## SmRhSn (P-62m)
r²SCAN results
crystallographic density Dx: 9.50 g cm⁻³
E_compound − E_competing phases: -76 meV per atom
Fermi-level density of states: 0.83 per eV per atom

## HgLi2S2 (I4/mmm)
PBEsol results
crystallographic density Dx: 3.52 g cm⁻³